Compound	Symmetry	Case	Method	Remark	Result
amorphous SiO2 with a surface OH density of 4.1 nm⁻²	-	O atom (in C4H11O3Si; bonded to H and Si; donating an H bond to O) of the adsorbed product of the step O-Si(OEt)3* + H2O → O-Si(OH)(OEt)2* + EtOH (earlier: Si(OEt)4 binds at O-H and loses OEt as EtOH), surface coverage 0.69 nm⁻²	HSE06 ΔSCF on r2SCAN+rVV10 geometries	not checked against measurements; one small patch, and a learned potential made the glass; the surface is metastable, as it has a lower form; the product may have lower forms	O 1s binding energy shift relative to O bonded to 2 H in gas-phase H2O -1.94 eV
amorphous InGaZnO4 with a low mass density of 5.53 g cm⁻³	-	O atom (of a hydroxyl; neighbours In at 2.19 Å (which has 6 O), In at 2.20 Å (6 O), Zn at 2.27 Å (4 O); H at 0.981 Å; 0.98 Å from the defect) at interstitial H (charge +1; as a hydroxyl; nearest metals In at 2.6 Å, In at 2.6 Å, Zn at 2.8 Å, Ga at 3.0 Å and Ga at 3.0 Å)	LAK ΔSCF on r2SCAN geometries	a learned potential made the glass; without the cell's charged background, about 0.2 eV higher per unit of positive charge	O 1s BE shift vs. mean O BE of the defect-free film 1.92 eV
all-amorphous Al2O3-on-InGaZn4O7 stack	-	O atom (bonded to 2 Zn at 1.94 to 2.00 Å and 2 In at 2.21 to 2.25 Å; 1.4 Å into the amorphous InGaZn4O7 from the interface) in a stack	HSE06 ΔSCF	atoms' shifts narrowly missed their lab check; one small model of the interface	core-level shift (CLS) of O 1s from its mean binding energy at interior sites of the amorphous InGaZn4O7 0.28 eV
Al2O3/SiO2 on Si(001)	-	O atom (bonded to 3 Al at 1.76 to 1.98 Å; 4.8 Å into the amorphous Al2O3 from the SiO2/Al2O3 interface nearest the channel's lower face) in a stack	PBEsol ΔSCF on HSE06 geometries	atoms' shifts narrowly missed their lab check; one small model of the interface; a final state kept from drawing electrons into an empty level; includes this model's interface dipole	O 1s core-level shift relative to the mean binding energy inside the amorphous SiO2 on the channel's top face -0.07 eV; ΔE_init(O 1s) relative to the mean binding energy inside the a-SiO2 on the channel's upper face 0.42 eV; total minus initial-state O 1s core-level shift, both relative to the mean line inside the amorphous SiO2 on the channel's upper face -0.49 eV
monoclinic hafnium oxide	P21/c, No. 14	Si_Hf–F_i center, charge -1, atom: O with 1 Si at 1.60 Å and 2 Hf at 2.11 to 2.21 Å, 1.6 Å from the defect	PBEsol ΔSCF on r2SCAN geometries	such values missed their lab check	oxygen 1s core-electron binding energy minus its value at the same site in the defect-free lattice 1.26 eV; ΔE_B(O 1s) relative to the perfect-crystal O site average 1.03 eV
amorphous indium gallium zinc oxide with an atomic ratio of In:Ga:Zn = 2:1:2	-	O atom (neighbours Ga at 1.82 Å (which has 5 O), Zn at 1.87 Å (4 O), Zn at 1.95 Å (5 O)), melt-quench model no. 2, without defects	HSE06 ΔSCF on r2SCAN geometries	not checked against measurements; a learned potential made the glass	O 1s BE shift vs. mean O BE of the defect-free film -0.19 eV
monoclinic HfO2(001) on amorphous SiO2	-	O atom (bonded to 2 Hf at 2.04 to 2.05 Å and 1 La at 2.29 Å; bonded to the added La; 2.0 Å into the monoclinic HfO2 from the interface) at an O vacancy with 2 La in place of 2 Hf beside it (charge -1; spin moment 1 μB; 0.9 Å into the monoclinic HfO2 from the interface) in a stack	HSE06 ΔSCF	atoms' shifts narrowly missed their lab check; one small model of the interface; the mean of any spin-split line; includes a wider rearrangement of the stack	ΔE_B(O 1s) relative to the same atom in the defect-free system -0.47 eV
unpassivated silicon (100) in the p(2×2) tilted-dimer structure	-	O atom (in C2F3O2; bonded to C, and to Si of the surface; one of 2 alike) of reacted CF3COOH (split into C2F3O2 (on Si) and H (on Si)), surface coverage 0.85 nm⁻²	PBEsol ΔSCF on r2SCAN+rVV10 geometries	not checked against measurements; other products may be lower	ΔE_B(O 1s) relative to C-bonded O in CF3COOH gas -3.13 eV
SiO2 on Si(001) (model 2)	-	O atom (bonded to 2 Si at 1.62 to 1.67 Å with an angle of 119°; 1.4 Å from the defect's centre; 1.3 Å into the Si from the interface) at a regular Si-Si bond with added H and NH2 (charge 0; 0.4 Å into the Si from the interface) in a stack	r2SCAN ΔSCF on HSE06 geometries	atoms' shifts narrowly missed their lab check; one small model of the interface	ΔE_B(O 1s) relative to the same atom in the defect-free system -0.20 eV
amorphous indium gallium zinc oxide with an atomic ratio of In:Ga:Zn = 3:1:2	-	O atom (neighbours Ga at 1.85 Å (which has 4 O), Zn at 2.06 Å (4 O), In at 2.08 Å (5 O)), melt-quench model no. 6, without defects	r2SCAN ΔSCF	not checked against measurements; a learned potential made the glass	O 1s BE shift vs. mean O BE of the defect-free film 0.30 eV
amorphous gallium-zinc oxide (5:1 Ga:Zn)	-	O atom (of a hydroxyl; neighbours Zn at 1.95 Å (which has 5 O), Ga at 1.96 Å (5 O); H at 0.969 Å; 0.97 Å from the defect) at interstitial H (charge -1; as a hydroxyl; nearest metals Zn at 2.4 Å, Ga at 2.4 Å, Ga at 2.9 Å, Ga at 3.1 Å and Ga at 3.6 Å)	HSE06 ΔSCF on r2SCAN geometries	a learned potential made the glass; metals trap two of the electrons, and in HSE06 such forms are almost never as stable as charge +1; includes a lasting rearrangement of the glass; without the cell's charged background, about 0.2 eV higher per unit of positive charge	O 1s BE shift vs. mean O BE of the defect-free film 0.33 eV
Al2O3 on cation-terminated In0.5Ga0.5As(001)	-	O atom (bonded to 3 Al at 1.73 to 1.82 Å; 4.6 Å from the defect's centre; 4.2 Å into the amorphous Al2O3 from the interface) at an O vacancy (charge 0; 3.3 Å into the amorphous Al2O3 from the interface) in a stack	r2SCAN ΔSCF on HSE06 geometries	atoms' shifts narrowly missed their lab check; one small model of the interface; the alloy is an ordered stand-in	ΔE_B(O 1s) relative to the same atom in the defect-free system -0.07 eV